Relaxed structures from a DFT study of one O atom on free-standing monolayer 1H-WSe2 with one Se vacancy in the upper face

They can include metastable forms, forms that only their symmetry keeps from distorting, and reference structures, such as a clean host or a free molecule. Many lattices were held, and may come from another functional. Learned potentials proposed many of the starting structures, and made any amorphous part.

A sheet (1 O, 53 Se and 27 W atoms), relaxed in r2SCAN+rVV10:
81
Lattice="14.869 8.5846 0 -14.869 8.5846 0 0 0 17" pbc="T T F"
Se -0.04 17.137 5.988
Se -1.702 2.813 6.172
Se 1.644 2.826 6.227
Se -0.027 5.735 6.205
Se 3.293 5.734 6.22
Se -11.603 8.588 6.18
Se 8.245 8.579 6.246
Se 11.555 8.594 6.189
Se -9.908 11.428 6.22
Se -3.321 11.432 6.248
Se -0.022 11.428 6.237
Se 3.281 11.437 6.245
Se 9.886 11.438 6.242
Se -4.978 14.293 6.227
Se -1.652 14.288 6.181
Se 1.609 14.289 6.183
Se 4.938 14.295 6.233
Se -6.629 5.714 6.259
Se -3.327 5.702 6.255
Se 6.59 5.714 6.255
Se -8.29 8.577 6.258
Se -4.98 8.57 6.265
Se -1.679 8.575 6.253
Se 1.633 8.578 6.254
Se 4.941 8.584 6.257
Se -6.623 11.43 6.255
Se 6.589 11.438 6.258
W -0.068 3.799 7.828
W -13.371 9.392 7.771
W 13.318 9.453 7.776
W -3.289 15.267 7.847
W -0.021 15.372 7.769
W -3.309 3.765 7.894
W 3.334 3.821 7.869
W 1.629 6.647 7.895
W -8.296 6.666 7.912
W -4.975 6.659 7.923
W -1.662 6.657 7.904
W 4.929 6.671 7.91
W 8.256 6.67 7.904
W -9.979 9.534 7.894
W -6.635 9.529 7.923
W -3.324 9.531 7.921
W -0.025 9.531 7.911
W 3.285 9.537 7.916
W 6.598 9.528 7.919
W 9.917 9.53 7.893
W -8.282 12.379 7.91
W -4.967 12.397 7.907
W -1.657 12.408 7.89
W 1.616 12.406 7.89
W 4.924 12.398 7.909
W 8.245 12.389 7.918
W 3.247 15.273 7.851
Se 1.599 2.763 9.355
Se -1.603 2.732 9.505
Se -0.017 5.662 9.548
Se 9.939 5.739 9.545
Se -11.732 8.576 9.518
Se 11.671 8.576 9.495
Se -1.605 14.399 9.496
Se 1.562 14.398 9.496
Se 4.919 2.842 9.57
Se -6.639 5.713 9.58
Se -3.305 5.677 9.565
Se 3.276 5.695 9.566
Se 6.596 5.714 9.565
Se -8.324 8.579 9.567
Se -4.978 8.572 9.585
Se -1.669 8.564 9.575
Se 1.628 8.56 9.564
Se 4.938 8.577 9.579
Se 8.274 8.574 9.569
Se -6.622 11.444 9.576
Se 6.582 11.443 9.575
Se 9.913 11.422 9.57
Se -3.306 11.462 9.568
Se -0.022 11.454 9.565
Se 3.263 11.46 9.569
Se 4.885 14.323 9.55
O 1.569 2.793 11.012

A sheet (1 O, 53 Se and 27 W atoms), relaxed in r2SCAN+rVV10:
81
Lattice="14.869 8.5846 0 -14.869 8.5846 0 0 0 17" pbc="T T F"
O -0.001 0.001 5.992
Se -1.668 2.846 7.618
Se 1.666 2.846 7.618
Se -11.571 8.604 7.618
Se 11.569 8.604 7.617
Se -1.632 14.303 7.619
Se 1.63 14.303 7.619
Se -0.001 0.001 7.654
Se -4.959 2.862 7.677
Se 4.956 2.862 7.678
Se -9.916 5.725 7.669
Se -6.609 5.723 7.682
Se -3.308 5.72 7.677
Se -0.001 5.719 7.668
Se 3.306 5.72 7.677
Se 6.608 5.723 7.682
Se 9.915 5.725 7.669
Se -8.262 8.588 7.677
Se -4.957 8.584 7.692
Se -1.654 8.584 7.682
Se 1.652 8.584 7.682
Se 4.955 8.584 7.692
Se 8.261 8.588 7.676
Se -6.609 11.446 7.682
Se -3.301 11.445 7.677
Se -0.001 11.445 7.678
Se 3.299 11.445 7.677
Se 6.607 11.445 7.682
W 1.609 0.927 9.242
W 13.258 9.513 9.242
W -0.001 15.312 9.244
W -6.609 3.815 9.343
W -3.289 3.8 9.328
W -0.001 3.768 9.293
W 3.286 3.799 9.328
W 6.608 3.815 9.343
W -11.606 6.701 9.293
W -8.268 6.682 9.337
W -4.955 6.669 9.348
W -1.654 6.668 9.337
W 1.652 6.668 9.337
W 4.954 6.67 9.348
W 8.266 6.682 9.337
W 11.604 6.701 9.293
W -9.935 9.531 9.328
W -6.617 9.54 9.348
W -3.3 9.543 9.348
W -0.001 9.538 9.343
W 3.298 9.543 9.348
W 6.614 9.54 9.348
W 9.933 9.531 9.328
W -4.949 12.403 9.338
W -1.648 12.423 9.329
W 1.646 12.423 9.329
W 4.947 12.403 9.337
Se -1.607 2.783 10.959
Se 1.604 2.783 10.959
Se -4.941 2.852 10.993
Se 4.939 2.852 10.993
Se -9.953 5.746 10.976
Se -6.618 5.723 11.005
Se -3.294 5.701 11.001
Se -0.001 5.677 10.976
Se 3.292 5.702 11.001
Se 6.616 5.723 11.005
Se 9.951 5.746 10.976
Se -11.656 8.583 10.96
Se -8.285 8.585 11.001
Se -4.957 8.584 11.008
Se -1.65 8.576 11.006
Se 1.647 8.576 11.005
Se 4.955 8.584 11.008
Se 8.283 8.585 11.001
Se 11.654 8.583 10.959
Se -6.605 11.453 11.005
Se -3.292 11.466 11.002
Se -0.001 11.464 10.994
Se 3.29 11.466 11.001
Se 6.603 11.453 11.005
Se -1.61 14.388 10.96
Se 1.607 14.388 10.96

A sheet (1 O, 53 Se and 27 W atoms), relaxed in r2SCAN+rVV10:
81
Lattice="14.869 8.5846 0 -14.869 8.5846 0 0 0 17" pbc="T T F"
O -0.002 16.035 6.495
Se -0.001 0.604 6.605
Se -11.586 8.613 7.011
Se 11.585 8.613 7.011
Se -1.695 14.149 7.025
Se 1.692 14.15 7.026
Se -4.969 2.873 7.133
Se 4.967 2.873 7.133
Se -1.72 2.952 7.052
Se 1.718 2.952 7.052
Se -0.001 5.756 7.145
Se -8.266 8.584 7.135
Se 8.264 8.584 7.134
Se -3.324 11.391 7.145
Se -0.001 11.381 7.145
Se 3.323 11.391 7.145
Se -4.978 14.282 7.096
Se 4.975 14.282 7.096
Se -6.606 5.719 7.156
Se -3.32 5.746 7.162
Se 3.317 5.746 7.162
Se 6.604 5.719 7.156
Se -4.967 8.573 7.178
Se -1.659 8.573 7.182
Se 1.657 8.573 7.182
Se 4.964 8.574 7.178
Se -6.616 11.432 7.152
Se 6.614 11.432 7.152
W -0.001 15.29 8.472
W -1.55 0.958 8.578
W 1.549 0.958 8.578
W -0.001 3.791 8.735
W -3.256 15.278 8.664
W 3.254 15.278 8.664
W -3.313 3.817 8.797
W 3.311 3.818 8.797
W -8.282 6.673 8.791
W -4.968 6.667 8.837
W -1.659 6.664 8.833
W 1.657 6.664 8.833
W 4.966 6.668 8.837
W 8.28 6.674 8.791
W -9.962 9.531 8.759
W -6.63 9.532 8.822
W -3.315 9.524 8.843
W -0.001 9.519 8.842
W 3.312 9.525 8.842
W 6.628 9.532 8.822
W 9.96 9.531 8.759
W -8.261 12.393 8.813
W -4.951 12.393 8.797
W -1.659 12.361 8.781
W 1.657 12.362 8.781
W 4.949 12.393 8.797
W 8.259 12.392 8.813
Se -11.743 8.577 10.332
Se 11.741 8.577 10.332
Se -1.553 14.42 10.295
Se 1.55 14.42 10.294
Se -1.597 2.748 10.37
Se 1.595 2.748 10.37
Se -4.872 14.345 10.404
Se 4.87 14.345 10.403
Se -6.644 5.716 10.477
Se -3.306 5.694 10.493
Se -0.001 5.657 10.458
Se 3.304 5.694 10.493
Se 6.641 5.716 10.478
Se -8.327 8.579 10.451
Se -4.983 8.578 10.499
Se -1.657 8.567 10.505
Se 1.655 8.567 10.505
Se 4.981 8.579 10.498
Se 8.325 8.579 10.451
Se -9.932 11.413 10.455
Se -6.605 11.45 10.475
Se 6.603 11.45 10.475
Se 9.93 11.412 10.455
Se -3.303 11.463 10.479
Se -0.001 11.459 10.476
Se 3.301 11.463 10.479

A sheet (1 O, 53 Se and 27 W atoms), relaxed in r2SCAN+rVV10:
81
Lattice="14.869 8.5846 0 -14.869 8.5846 0 0 0 17" pbc="T T F"
Se -0.001 0 6.706
Se -1.664 2.851 6.913
Se 1.662 2.851 6.914
Se -9.911 5.721 6.945
Se -0.001 5.727 6.944
Se 9.908 5.721 6.945
Se -11.57 8.599 6.913
Se 11.567 8.599 6.913
Se -1.639 14.304 6.914
Se 1.637 14.303 6.914
Se -4.964 2.865 6.953
Se 4.961 2.865 6.954
Se -6.61 5.725 6.969
Se -3.307 5.718 6.962
Se 3.305 5.718 6.963
Se 6.607 5.726 6.969
Se -8.265 8.588 6.963
Se -4.958 8.584 6.975
Se -1.655 8.583 6.969
Se 1.653 8.583 6.969
Se 4.955 8.584 6.975
Se 8.263 8.588 6.963
Se -6.608 11.445 6.97
Se -3.301 11.447 6.963
Se -0.001 11.439 6.953
Se 3.299 11.447 6.963
Se 6.605 11.445 6.969
W -1.552 0.895 8.509
W 1.55 0.895 8.509
W -0.001 15.379 8.509
W -6.609 3.814 8.628
W -3.297 3.793 8.608
W -0.001 3.791 8.576
W 3.294 3.793 8.609
W 6.606 3.815 8.628
W -11.587 6.689 8.577
W -8.274 6.679 8.623
W -4.955 6.671 8.632
W -1.649 6.664 8.622
W 1.648 6.665 8.622
W 4.953 6.672 8.633
W 8.271 6.68 8.623
W 11.585 6.689 8.577
W -9.938 9.542 8.609
W -6.616 9.538 8.633
W -3.303 9.543 8.632
W -0.001 9.54 8.627
W 3.3 9.543 8.633
W 6.613 9.538 8.633
W 9.935 9.542 8.608
W -4.949 12.408 8.623
W -1.638 12.419 8.608
W 1.636 12.418 8.608
W 4.947 12.409 8.623
O -0.001 0 9.548
Se -1.611 2.771 10.228
Se 1.609 2.77 10.228
Se -11.667 8.593 10.228
Se 11.664 8.594 10.228
Se -1.595 14.39 10.228
Se 1.593 14.39 10.228
Se -4.941 2.852 10.28
Se 4.938 2.852 10.28
Se -9.95 5.744 10.27
Se -6.618 5.724 10.289
Se -3.294 5.695 10.283
Se -0.001 5.681 10.27
Se 3.292 5.696 10.283
Se 6.616 5.725 10.29
Se 9.948 5.744 10.27
Se -8.291 8.588 10.283
Se -4.957 8.584 10.294
Se -1.65 8.576 10.288
Se 1.648 8.576 10.289
Se 4.955 8.584 10.294
Se 8.289 8.589 10.284
Se -6.604 11.452 10.289
Se -3.287 11.47 10.284
Se -0.001 11.465 10.28
Se 3.285 11.47 10.283
Se 6.602 11.452 10.289

A sheet (1 O, 53 Se and 27 W atoms), relaxed in r2SCAN+rVV10:
81
Lattice="14.869 8.5846 0 -14.869 8.5846 0 0 0 17" pbc="T T F"
Se -14.247 8.565 6.524
Se 1.798 14.173 6.892
Se -1.701 2.804 7.044
Se 1.703 2.89 7.04
Se -11.412 8.575 6.951
Se 11.322 8.644 7.016
Se -1.676 14.306 6.99
Se -5.001 2.89 7.133
Se 4.969 2.889 7.107
Se -9.823 5.685 7.054
Se -6.585 5.731 7.125
Se -3.311 5.716 7.127
Se -0.021 5.7 7.116
Se 3.291 5.735 7.127
Se 6.567 5.725 7.134
Se 9.824 5.712 7.057
Se -8.213 8.597 7.105
Se -4.941 8.591 7.138
Se -1.66 8.584 7.131
Se 1.631 8.572 7.129
Se 4.925 8.572 7.148
Se 8.169 8.589 7.132
Se -6.617 11.448 7.126
Se -3.316 11.45 7.094
Se -0.013 11.438 7.08
Se 3.324 11.397 7.1
Se 6.609 11.432 7.131
O 13.904 8.22 7.34
W 0.27 15.387 8.374
W -11.531 6.666 8.627
W -13.146 9.456 8.566
W -0.018 3.714 8.705
W 11.437 6.773 8.662
W -9.905 9.54 8.737
W 13.032 9.481 8.654
W -1.653 12.447 8.703
W 1.662 12.425 8.705
W -6.63 3.836 8.8
W -3.294 3.793 8.775
W 3.297 3.81 8.766
W 6.599 3.818 8.79
W -8.247 6.688 8.764
W -4.947 6.679 8.8
W -1.665 6.661 8.785
W 1.63 6.659 8.788
W 4.925 6.667 8.812
W 8.223 6.668 8.784
W -6.6 9.545 8.791
W 3.275 9.528 8.798
W 6.561 9.541 8.813
W -3.298 9.566 8.79
W -0.007 9.556 8.778
W 9.821 9.56 8.785
W -4.954 12.42 8.761
W 4.953 12.397 8.762
Se -1.497 14.593 10.121
Se 1.611 2.698 10.333
Se -11.632 8.538 10.33
Se 1.62 14.444 10.267
Se -1.631 2.726 10.39
Se -0.017 5.625 10.403
Se -9.945 5.749 10.382
Se 9.928 5.746 10.412
Se -8.28 8.595 10.431
Se -1.649 8.589 10.445
Se 11.514 8.591 10.411
Se -9.934 11.426 10.431
Se -6.596 11.462 10.442
Se -3.266 11.523 10.419
Se -0.013 11.531 10.391
Se 3.267 11.483 10.417
Se -4.971 2.879 10.451
Se -6.619 5.746 10.456
Se -3.295 5.695 10.452
Se 3.262 5.692 10.46
Se 6.59 5.715 10.465
Se -4.943 8.603 10.457
Se 1.615 8.578 10.454
Se 4.911 8.581 10.476
Se 8.21 8.575 10.466
Se 6.577 11.466 10.46
